DFT results

r2SCAN meta-GGA run on ScTe in P63/mmc finished: first moment of the normalized scandium partial phonon density of states = 165 cm^-1, first moment of the normalized tellurium partial phonon density of states = 115 cm^-1
r2SCAN meta-GGA run on orthorhombic Ba₂CuLa₄O₁₀Pt in Cmmm finished: first moment of the normalized barium partial phonon density of states = 85 cm^-1, first moment of the normalized lanthanum partial phonon density of states = 142 cm^-1, first moment of the normalized copper partial phonon density of states = 222 cm^-1, first moment of the normalized platinum partial phonon density of states = 154 cm^-1, first moment of the normalized oxygen partial phonon density of states = 344 cm^-1
r²SCAN+rVV10 run on orthorhombic BrHgI in Cmc2₁ finished: first moment of the normalized mercury partial phonon density of states = 62 cm^-1, first moment of the normalized iodine partial phonon density of states = 80 cm^-1, first moment of the normalized bromine partial phonon density of states = 94 cm^-1
r²SCAN+U run on triclinic Mn₂O₁₄P₄Sr in P1̄ finished: first moment of the normalized strontium partial phonon density of states = 118 cm^-1, first moment of the normalized manganese partial phonon density of states = 286 cm^-1, first moment of the normalized phosphorus partial phonon density of states = 639 cm^-1, first moment of the normalized oxygen partial phonon density of states = 519 cm^-1
r²SCAN+rVV10 run on tetragonal MgTe in P4₂/mnm finished: first moment of the normalized magnesium partial phonon density of states = 224 cm^-1, first moment of the normalized tellurium partial phonon density of states = 91 cm^-1
r2SCAN meta-GGA run on CaSn2O5 in P-1 finished: first moment of the normalized calcium partial phonon density of states = 240 cm^-1, first moment of the normalized tin partial phonon density of states = 203 cm^-1, first moment of the normalized oxygen partial phonon density of states = 435 cm^-1
r²SCAN+rVV10 run on orthorhombic Cd₂MgSSe₂ in Cmc2₁ finished: first moment of the normalized magnesium partial phonon density of states = 255 cm^-1, first moment of the normalized cadmium partial phonon density of states = 99 cm^-1, first moment of the normalized selenium partial phonon density of states = 146 cm^-1, first moment of the normalized sulfur partial phonon density of states = 241 cm^-1
r²SCAN+rVV10 run on tetragonal Se₂Sn in I4̄2d finished: first moment of the normalized tin partial phonon density of states = 142 cm^-1, first moment of the normalized selenium partial phonon density of states = 131 cm^-1
r2SCAN meta-GGA run on trigonal IKO₆Pt in P312 finished: first moment of the normalized potassium partial phonon density of states = 125 cm^-1, first moment of the normalized platinum partial phonon density of states = 198 cm^-1, first moment of the normalized iodine partial phonon density of states = 267 cm^-1, first moment of the normalized oxygen partial phonon density of states = 470 cm^-1
r2SCAN meta-GGA run on cubic MnNi₃S₄ in P4̄3m finished: first moment of the normalized nickel partial phonon density of states = 181 cm^-1, first moment of the normalized manganese partial phonon density of states = 290 cm^-1, first moment of the normalized sulfur partial phonon density of states = 280 cm^-1
r2SCAN meta-GGA run on cubic AgF₆Se in Fm3̄m finished: average phonon frequency = 209 cm^-1, Debye temperature from the mean lattice vibrational frequency = 401 K, largest phonon DOS gap = 45 cm^-1, E_ZPE = 38.9 meV/atom, constant-volume specific heat capacity at 298 K = 0.595 J/g·K
r2SCAN meta-GGA run on sillenite Bi₁₂O₂₀Si finished: first moment of the normalized bismuth partial phonon density of states = 107 cm^-1, first moment of the normalized silicon partial phonon density of states = 561 cm^-1, first moment of the normalized oxygen partial phonon density of states = 387 cm^-1
r2SCAN meta-GGA run on orthorhombic O₃RhSm in Pnma finished: first moment of the normalized samarium partial phonon density of states = 138 cm^-1, first moment of the normalized rhodium partial phonon density of states = 240 cm^-1, first moment of the normalized oxygen partial phonon density of states = 438 cm^-1
r²SCAN+rVV10 run on triclinic AgAu₂F₁₂ in P1̄ finished: first moment of the normalized silver partial phonon density of states = 146 cm^-1, first moment of the normalized gold partial phonon density of states = 191 cm^-1, first moment of the normalized fluorine partial phonon density of states = 321 cm^-1
r²SCAN+rVV10 run on BaLa2Se4 in Pnma finished: first moment of the normalized barium partial phonon density of states = 85 cm^-1, first moment of the normalized lanthanum partial phonon density of states = 108 cm^-1, first moment of the normalized selenium partial phonon density of states = 124 cm^-1
r²SCAN+U+rVV10 run on trigonal F₂NiO₆S₂ in P3̄ finished: first moment of the normalized nickel partial phonon density of states = 217 cm^-1, first moment of the normalized sulfur partial phonon density of states = 696 cm^-1, first moment of the normalized oxygen partial phonon density of states = 536 cm^-1, first moment of the normalized fluorine partial phonon density of states = 365 cm^-1
r²SCAN+rVV10 run on trigonal Mn₂Sb₂Sr in P3̄m1 finished: first moment of the normalized strontium partial phonon density of states = 108 cm^-1, first moment of the normalized manganese partial phonon density of states = 151 cm^-1, first moment of the normalized antimony partial phonon density of states = 113 cm^-1
r²SCAN+rVV10 run on orthorhombic ClOSc in Pmmn finished: first moment of the normalized scandium partial phonon density of states = 280 cm^-1, first moment of the normalized oxygen partial phonon density of states = 448 cm^-1, first moment of the normalized chlorine partial phonon density of states = 175 cm^-1
r2SCAN meta-GGA run on cubic Cr₃Pt in Pm3̄n finished: first moment of the normalized chromium partial phonon density of states = 211 cm^-1, first moment of the normalized platinum partial phonon density of states = 115 cm^-1
r²SCAN+U+rVV10 run on monoclinic Cl₇CsTi₂ in P2/c finished: first moment of the normalized cesium partial phonon density of states = 53 cm^-1, first moment of the normalized titanium partial phonon density of states = 231 cm^-1, first moment of the normalized chlorine partial phonon density of states = 177 cm^-1
r²SCAN+rVV10 run on trigonal Bi₂Se₅Sn₂ in P3̄m1 finished: first moment of the normalized bismuth partial phonon density of states = 71 cm^-1, first moment of the normalized tin partial phonon density of states = 78 cm^-1, first moment of the normalized selenium partial phonon density of states = 114 cm^-1
r²SCAN+rVV10 run on monoclinic Cl₃Tc in C2/m finished: average phonon frequency = 217 cm^-1, Debye temperature from the mean lattice vibrational frequency = 417 K, largest phonon DOS gap = 32 cm^-1, E_ZPE = 40.4 meV/atom, constant-volume specific heat capacity at 298 K = 0.440 J/g·K
r²SCAN+rVV10 run on 1T-Se₂Ta in P3̄m1 finished: first moment of the normalized tantalum partial phonon density of states = 113 cm^-1, first moment of the normalized selenium partial phonon density of states = 176 cm^-1
r2SCAN meta-GGA run on tetragonal CaCu₂Si₂ in I4/mmm finished: first moment of the normalized calcium partial phonon density of states = 192 cm^-1, first moment of the normalized copper partial phonon density of states = 146 cm^-1, first moment of the normalized silicon partial phonon density of states = 292 cm^-1